rhombohedral OsY6O12 (space group R-3) by DFT (r2SCAN) -> formation energy from the elements -3.3 eV atom⁻¹
rhombohedral Cr3FeZn2O8 (space group R-3m) by r2SCAN+U -> formation energy from the elements -2.1 eV atom⁻¹
triclinic Au2Co13 (space group P-1) by DFT (r2SCAN) -> formation energy from the elements 0.1 eV atom⁻¹
orthorhombic Pd2Mg (space group Pnma) by DFT (r2SCAN) -> formation energy from the elements -0.6 eV atom⁻¹
triclinic Cr7PdMn16O32 (space group P-1) by hybrid DFT (HSE06) -> formation energy from the elements -2.0 eV atom⁻¹
rhombohedral In3Te4 (space group R-3m) by r2SCAN+rVV10 -> formation energy from the elements -0.4 eV atom⁻¹
monoclinic TiCrTe5 (space group P21/m) by r2SCAN+rVV10 -> formation energy from the elements -0.5 eV atom⁻¹
rock salt germanium monoselenide (space group Fm-3m) by r2SCANh -> formation energy from the elements -0.1 eV atom⁻¹; vs experiment: GeSe (Pnma): formation enthalpy = -0.26066 eV/atom (298.15 K)
tetragonal LiKF2 (space group P4/nmm) by r2SCAN+rVV10 -> formation energy from the elements -3.1 eV atom⁻¹
cubic SnMg32C15 (space group Im-3m) by r2SCANh -> formation energy from the elements 0.2 eV atom⁻¹
Mg4Ga8Sn4AsN15 (space group Cm) by r2SCANh -> formation energy from the elements -0.5 eV atom⁻¹
BaZn2Si2O7 (space group Cmcm) by DFT (r2SCAN) -> formation energy from the elements -2.7 eV atom⁻¹
orthorhombic BiCa2Na3O6 (space group Fddd) by DFT (r2SCAN) -> formation energy from the elements -2.1 eV atom⁻¹
tetragonal NbScN2 (space group P4/mmm) by r2SCAN+rVV10 -> formation energy from the elements -1.8 eV atom⁻¹
cubic IrOs3 (space group Fm-3m) by DFT (r2SCAN) -> formation energy from the elements 0.9 eV atom⁻¹
tetragonal NiBi2O6 (space group P42/mnm) by r2SCANh -> formation energy from the elements -1.0 eV atom⁻¹